ReMoS$_4$ (Pmma, orthorhombic) (+3% uniaxial strain parallel to [010]) was studied in PBE+D3(BJ), where its energy relative to the unstrained structure equals 5.713 meV per atom and its uniaxial stress (+ tensile, − compressive) equals 3.110 GPa.

NbSiC2 (P3m1) (+1% biaxial strain in the (0001) plane) was studied in PET-OMAD-S (machine-learned potential), where its energy relative to the unstrained structure equals 2.591 meV per atom and its mean in-plane stress σ$_∥$ (positive = tensile) equals 3.364 GPa.

Within PBEsol, tetragonal PbTiO3 (P4mm) (+3.6% uniaxial strain along [001], other dimensions held) (remark: doubtful: it relaxed to a cell whose proportions differ from the given one's by over 8%) is found to have an energy relative to the unstrained structure of 1.900 meV per atom and a uniaxial stress (+ tensile, − compressive) of 1.345 GPa.

Within PET-OMat-S (machine-learned potential), NbZr2O6 (P-3m1) (+1% biaxial strain in the (11-20) plane, other dimensions held) is found to have an energy relative to the unstrained structure of 3.352 meV per atom and a mean in-plane stress σ$_∥$ (positive = tensile) of 4.838 GPa.

Within PBE, ordered Ge$_{0.5}$Si$_{0.5}$O$_2$ (Cmmm, orthorhombic) (+1.5% [001]/[010] shear strain) is found to have an energy relative to the unstrained structure of 0.924 meV per atom and a stress in shear of 2.223 GPa.

rhombohedral potassium niobate (+1.6% biaxial strain parallel to (0001), zero out-of-plane strain) was studied in PET-OMAD-S (machine-learned potential), where its energy relative to the unstrained structure equals 6.055 meV per atom and its mean in-plane stress σ$_∥$ (positive = tensile) equals 4.420 GPa.

Within r2SCAN, AlZnScO$_4$ (R3m, rhombohedral) ((0001) biaxial strain, ε = +1%) is found to have an energy relative to the unstrained structure of 2.011 meV per atom and a mean in-plane stress σ$_∥$ (positive = tensile) of 3.009 GPa.

ScIn3O6 (R3) (+1.5% biaxial strain in the (0001) plane) was studied in PBEsol, where its energy relative to the unstrained structure equals 5.204 meV per atom and its mean in-plane stress σ$_∥$ (positive = tensile) equals 4.612 GPa.

AlInSc$_2$N$_4$ (R$\bar{3}$m, rhombohedral) ((0001) biaxial strain, ε = +2.4%) was studied in PET-OMat-S+D3(BJ) (machine-learned potential), where its energy relative to the unstrained structure equals 17.46 meV per atom and its mean in-plane stress σ$_∥$ (positive = tensile) equals 10.41 GPa.

ZrAlCN (P4/mmm, tetragonal) ((001) biaxial strain, ε = -1.5%) was studied in PET-OMAD-S (machine-learned potential), where its energy relative to the unstrained structure equals 9.409 meV per atom and its mean in-plane stress σ$_∥$ (positive = tensile) equals -9.429 GPa.

ordered WS$_{0.5}$Se$_{1.5}$ (P3m1, trigonal) (+1.5% biaxial strain parallel to (0001), zero out-of-plane strain) was studied in PET-MAD-S 1.6+D3(BJ) (machine-learned potential), where its energy relative to the unstrained structure equals 7.098 meV per atom and its mean in-plane stress σ$_∥$ (positive = tensile) equals 3.667 GPa.

Within PBE, Mg$_2$RbCsCl$_6$ (P$\bar{6}$m2, hexagonal) ((0001) biaxial strain, ε = -2%) is found to have an energy relative to the unstrained structure of 2.994 meV per atom and a mean in-plane stress σ$_∥$ (positive = tensile) of -0.738 GPa.

CuPt-ordered GaP$_{0.5}$As$_{0.5}$ ((0001) biaxial strain, ε = +2.25%) was studied in PET-MAD-S 1.6 (machine-learned potential), where its energy relative to the unstrained structure equals 10.56 meV per atom and its mean in-plane stress σ$_∥$ (positive = tensile) equals 3.385 GPa.

Within MACE-MPA-0 (machine-learned potential), TiWO$_4$ (C2/m, monoclinic) (-1.5% biaxial strain parallel to (001), zero out-of-plane strain) is found to have an energy relative to the unstrained structure of 6.476 meV per atom and a mean in-plane stress σ$_∥$ (positive = tensile) of -5.581 GPa.

In4PAsSb2 (I-4) (-0.75% biaxial strain in the (001) plane) was studied in PET-OMat-S (machine-learned potential), where its energy relative to the unstrained structure equals 0.686 meV per atom and its mean in-plane stress σ$_∥$ (positive = tensile) equals -0.463 GPa.

Within PBEsol, rock-salt PbSe (Fm-3m) (+0.8% uniaxial strain along [110]) is found to have an energy relative to the unstrained structure of 0.309 meV per atom and a uniaxial stress (+ tensile, − compressive) of 0.458 GPa.

SnTi$_2$Ba$_3$O$_9$ (Cmm2, orthorhombic) (+2.4% uniaxial strain parallel to [010]) was studied in r2SCAN, where its energy relative to the unstrained structure equals 6.195 meV per atom and its uniaxial stress (+ tensile, − compressive) equals 6.277 GPa.

NaScF$_4$ (R$\bar{3}$m, rhombohedral) (+2.4% uniaxial strain parallel to [0001]) was studied in PET-MAD-S 1.6 (machine-learned potential), where its energy relative to the unstrained structure equals 1.656 meV per atom and its uniaxial stress (+ tensile, − compressive) equals 1.807 GPa.

Hf2AuCuSi4 (P-4m2) (-0.8% biaxial strain in the (110) plane) was studied in PET-MAD-S 1.6 (machine-learned potential), where its energy relative to the unstrained structure equals 1.728 meV per atom and its mean in-plane stress σ$_∥$ (positive = tensile) equals -2.156 GPa.

Al$_3$InSc$_4$N$_8$ (C2/m, monoclinic) (-0.5% uniaxial strain parallel to [100]) was studied in PET-OMat-S (machine-learned potential), where its energy relative to the unstrained structure equals 0.215 meV per atom and its uniaxial stress (+ tensile, − compressive) equals -1.308 GPa.

Within EAM (force field), Ni$_2$PtFe (Pmm2, orthorhombic) ((001) biaxial strain, ε = -4.5%) is found to have an energy relative to the unstrained structure of 25.77 meV per atom and a mean in-plane stress σ$_∥$ (positive = tensile) of -9.021 GPa.

AlGa$_3$N$_2$P$_2$ (Cmm2, orthorhombic) ((001) biaxial strain, ε = +3.6%) was studied in PBEsol+D3(BJ), where its energy relative to the unstrained structure equals 19.57 meV per atom and its mean in-plane stress σ$_∥$ (positive = tensile) equals 5.505 GPa.

Within PBE, ZnAl6SiN8 (Pm) (-0.75% biaxial strain in the (010) plane) is found to have an energy relative to the unstrained structure of 1.420 meV per atom and a mean in-plane stress σ$_∥$ (positive = tensile) of -2.884 GPa.

Within PBE, a free-standing 2D crystal of vanadium pentoxide (uniaxial strain ε$_{xx}$ = -1.5%, x ∥ shortest lattice vector) is found to have an energy relative to the unstrained structure of 1.160 meV per atom and a uniaxial stress (tension positive) of -0.813 N/m.

Within GFN1-xTB (tight binding), α-gallium oxide (-2.4% uniaxial strain parallel to [11$\bar{2}$0]) is found to have an energy relative to the unstrained structure of 1.962 meV per atom and a uniaxial stress (+ tensile, − compressive) of -2.211 GPa.

SrHfCO (R3m) (-0.8% biaxial strain in the (0001) plane) was studied in PBE, where its energy relative to the unstrained structure equals 1.909 meV per atom and its mean in-plane stress σ$_∥$ (positive = tensile) equals -2.430 GPa.

anti-CdCl2-type Cs2O (R-3m) (-3.6% biaxial strain in the (0001) plane) was studied in PBE, where its energy relative to the unstrained structure equals 8.501 meV per atom and its mean in-plane stress σ$_∥$ (positive = tensile) equals -1.069 GPa.

Within MACE-MPA-0 (machine-learned potential), TiO2 (P3121) (-0.8% uniaxial strain along [1-100]) is found to have an energy relative to the unstrained structure of 0.163 meV per atom and a uniaxial stress (+ tensile, − compressive) of -0.333 GPa.

Within vdW-DF-cx, Ba2LaNbO6 (C2/m) (+3% uniaxial strain along [001], other dimensions held) is found to have an energy relative to the unstrained structure of 9.884 meV per atom and a uniaxial stress (+ tensile, − compressive) of 6.378 GPa.

Within PET-OMAD-S+D3(BJ) (machine-learned potential), red mercuric iodide ((001) biaxial strain, ε = +2.4%) is found to have an energy relative to the unstrained structure of 1.979 meV per atom and a mean in-plane stress σ$_∥$ (positive = tensile) of 0.351 GPa.

IrScSi$_3$ (I4mm, tetragonal) (uniaxial strain ∥ [110]: +4.5%, transverse dimensions constant) was studied in PET-OMat-S (machine-learned potential), where its energy relative to the unstrained structure equals 15.75 meV per atom and its uniaxial stress (+ tensile, − compressive) equals 6.546 GPa.

Within GFN1-xTB (tight binding), RuCoNi2Si8 (R-3m) (+3.6% biaxial strain in the (11-20) plane) is found to have an energy relative to the unstrained structure of 13.84 meV per atom and a mean in-plane stress σ$_∥$ (positive = tensile) of 3.725 GPa.